First-principles data

Se-site-doped 2H-MoSe2 (P63/mmc) with an atomic ratio Si/(Se + Si) of 2.08% (6.7×10²⁰ cm⁻³), bulk layered compound, periodic impurities in the neutral charge state, lattice vectors from r2SCAN+rVV10 before doping, SOC off | HSE06 on r2SCAN+rVV10 geometries (remark: not checked against measurements) | calculated center of gravity of the in-gap impurity band relative to the valence-band maximum: 1.13 eV | calculated minimum energy E_min of the impurity-derived gap states (vs. VBM): 1.11 eV | calculated upper edge of the in-gap impurity band relative to the VBM: 1.27 eV | occupancy of the in-gap impurity band: 0.0 % | fraction of the in-gap impurity band localized on Si: 23 % | fraction of the in-gap impurity band localized on the nearest neighbors of Si: 26 %
GaN (hexagonal, P63mc) with 2.78% F occupancy on the N site (1.2×10²¹ cm⁻³), neutral dopant superlattice, lattice fixed at the undoped r2SCAN value, C_s site, without SOC | TASK on r2SCAN geometries (remark: not checked against measurements; another form is close in energy, and other methods may prefer it) | calculated center of gravity of the in-gap impurity band relative to the valence-band maximum: 1.41 eV | calculated minimum energy E_min of the impurity-derived gap states (vs. VBM): 1.07 eV | calculated upper edge of the in-gap impurity band relative to the VBM: 1.50 eV | occupancy of the in-gap impurity band: 100 % | fraction of the in-gap impurity band localized on F: 9 % | fraction of the in-gap impurity band localized on the nearest neighbors of F: 40 %
BP (space group F-43m) doped with Cd to 2.7×10²¹ cm⁻³ (6.25% substitution of B), without spin-orbit coupling, periodic arrangement of neutral dopant atoms, undoped bulk r2SCAN cell dimensions | TASK on r2SCAN geometries (remark: not checked against measurements; its carriers are neither clearly free nor bound; the valence band edge is ill-defined) | calculated center of gravity of the in-gap impurity band relative to the valence-band maximum: 0.12 eV | calculated minimum energy E_min of the impurity-derived gap states (vs. VBM): -0.37 eV | calculated upper edge of the in-gap impurity band relative to the VBM: 0.73 eV | occupancy of the in-gap impurity band: 59 % | fraction of the in-gap impurity band localized on Cd: 14 % | fraction of the in-gap impurity band localized on the nearest neighbors of Cd: 33 %